{"compound": "Na4CaMo2S6", "space_group": "#12", "method": "r2SCAN meta-GGA", "total magnetic moment per atom [Bohr magnetons per atom]": 0.00}
{"compound": "β-CuB4O7", "method": "r2SCAN meta-GGA", "total magnetic moment per atom [Bohr magnetons per atom]": 0.00}
{"compound": "CrFeNi2", "space_group": "P42/mmc", "method": "r2SCAN meta-GGA", "remark": "the magnetic order is undecided", "total magnetic moment per atom [Bohr magnetons per atom]": 0.10}
{"compound": "SrLaMgAg", "space_group": "#216", "method": "r2SCAN meta-GGA", "total magnetic moment per atom [Bohr magnetons per atom]": 0.00}
{"compound": "ordered Hf0.4Zr0.6N", "space_group": "#160", "method": "r2SCAN meta-GGA", "total magnetic moment per atom [Bohr magnetons per atom]": 0.00}
{"compound": "CsSnI3", "space_group": "R-3", "method": "HSE06 hybrid DFT", "total magnetic moment per atom [Bohr magnetons per atom]": 0.00}
{"compound": "AlCrO3", "space_group": "#161", "method": "r2SCAN meta-GGA", "total magnetic moment per atom [Bohr magnetons per atom]": 0.60}
{"compound": "K2AuAs", "space_group": "#63", "method": "HSE06 hybrid DFT", "total magnetic moment per atom [Bohr magnetons per atom]": 0.00}
{"compound": "CeTa4B4C", "space_group": "Immm", "method": "DFT (PBE)", "total magnetic moment per atom [Bohr magnetons per atom]": 0.00}
{"compound": "Ba(NH2)2", "space_group": "#12", "method": "r2SCAN meta-GGA", "total magnetic moment per atom [Bohr magnetons per atom]": 0.00}
{"compound": "DyMgCu2", "space_group": "#225", "method": "DFT (PBE)", "remark": "4f moments left out", "total magnetic moment per atom [Bohr magnetons per atom]": 0.00}
{"compound": "Ba3PtI4", "space_group": "#176", "method": "r²SCAN+rVV10", "total magnetic moment per atom [Bohr magnetons per atom]": 0.00}
{"compound": "Te2S7", "space_group": "#5", "method": "r²SCAN+rVV10", "total magnetic moment per atom [Bohr magnetons per atom]": 0.00}
{"compound": "Ba2FeO3Br", "space_group": "#129", "method": "r²SCAN+U+rVV10", "total magnetic moment per atom [Bohr magnetons per atom]": 0.00}
{"compound": "CsPb2FeO6", "space_group": "#6", "method": "r²SCAN+U", "total magnetic moment per atom [Bohr magnetons per atom]": 0.00}
{"compound": "NaMn2AlO6", "space_group": "Cmcm", "method": "r²SCAN+rVV10", "remark": "the magnetic order is undecided", "total magnetic moment per atom [Bohr magnetons per atom]": 0.00}
{"compound": "KBF4", "space_group": "#160", "method": "r2SCAN meta-GGA", "total magnetic moment per atom [Bohr magnetons per atom]": 0.00}
{"compound": "NaEuW2O6", "space_group": "#225", "method": "r2SCAN meta-GGA", "total magnetic moment per atom [Bohr magnetons per atom]": 0.69}
{"compound": "TlAuF6", "space_group": "#92", "method": "r²SCAN+rVV10", "total magnetic moment per atom [Bohr magnetons per atom]": 0.00}
{"compound": "CsTaB2O6", "space_group": "Amm2", "method": "r²SCAN+rVV10", "total magnetic moment per atom [Bohr magnetons per atom]": 0.00}
{"compound": "(PH3S)(PH3Se)", "space_group": "#2", "method": "r²SCAN+rVV10", "total magnetic moment per atom [Bohr magnetons per atom]": 0.00}
{"compound": "La5CAs3", "space_group": "#193", "method": "r2SCAN meta-GGA", "total magnetic moment per atom [Bohr magnetons per atom]": 0.00}
{"compound": "Li2CrO3", "space_group": "#8", "method": "r²SCAN+U", "total magnetic moment per atom [Bohr magnetons per atom]": 0.00}
{"compound": "K2TcI6", "space_group": "#14", "method": "r²SCAN+rVV10", "total magnetic moment per atom [Bohr magnetons per atom]": 0.00}
{"compound": "AgAsS2", "space_group": "R-3m", "method": "DFT (PBE)", "total magnetic moment per atom [Bohr magnetons per atom]": 0.00}
{"compound": "TlAgAlF5", "space_group": "#38", "method": "r2SCAN meta-GGA", "total magnetic moment per atom [Bohr magnetons per atom]": 0.00}
{"compound": "SrMgSnTe4", "space_group": "#23", "method": "r²SCAN+rVV10", "total magnetic moment per atom [Bohr magnetons per atom]": 0.00}
{"compound": "Mg2MnCu3", "space_group": "R3m", "method": "r2SCAN meta-GGA", "total magnetic moment per atom [Bohr magnetons per atom]": 0.69}
{"compound": "GaI3", "space_group": "#12", "method": "r²SCAN+D4", "total magnetic moment per atom [Bohr magnetons per atom]": 0.00}
{"compound": "La2CuGaO6", "space_group": "#148", "method": "r2SCAN meta-GGA", "total magnetic moment per atom [Bohr magnetons per atom]": 0.00}
{"compound": "Sc2TcPt", "space_group": "#225", "method": "r2SCAN meta-GGA", "total magnetic moment per atom [Bohr magnetons per atom]": 0.00}
{"compound": "CeBr2Cl2", "space_group": "P2/c", "method": "r²SCAN+rVV10", "total magnetic moment per atom [Bohr magnetons per atom]": 0.00}